compound	system	theory	remark	result
amorphous SiO2 with 4.1 OH/nm²	W(CO)6 adsorbed, 1.45 nm² supercell	transition-state theory on ωB97M-V//r²SCAN+rVV10	not checked against measurements; one patch of a glass that a learned potential made; the slab has a lower form	Arrhenius activation energy for molecular desorption (250 °C) 0.68 eV; common logarithm of k_des in s⁻¹ for the molecularly adsorbed species leaving intact at 150 °C 9.5; common logarithm of k_des in s⁻¹ for the molecularly adsorbed species leaving intact at 250 °C 11.1; common logarithm of k_des in s⁻¹ for the molecularly adsorbed species leaving intact at 350 °C 12.1; common logarithm of k_des in s⁻¹ for the molecularly adsorbed species leaving intact at 450 °C 12.9
monoclinic hafnia	tantalum in an interstitial position, charge +2, spin 1/2, about C1 symmetry, nucleus: Ta with 7 O at 2.07 to 2.39 Å and 2 Hf at 2.54 to 2.76 Å, part of the defect and with the most spin	DD-PBE0 on HSE06 geometries	-	net spin within the atom's Voronoi cell 0.491 electrons
a-InGaZnO4 cooled at a rate of 270 × 10¹² K/s	O atom (bonded to 1 In, 1 Ga and 1 Zn; 3.10 Å from the defect) at interstitial H (charge +1; as a hydroxyl; nearest metals Zn at 2.5 Å, Zn at 2.5 Å, In at 2.7 Å, Ga at 3.0 Å and Ga at 3.0 Å)	LAK on r²SCAN geometries	such values missed their lab check; a learned potential made the glass	nuclear quadrupole coupling constant C_Q of ¹⁷O 5.64 MHz
c-silicon	nitrogen-gold pair (N_Si–Au_Si), charge -1, Cs symmetry, local vibrational mode: the 2nd highest of 2	HSE06 at r²SCAN's lattice	-	harmonic vibrational frequency (64-site supercell, single k-point) 648 cm^-1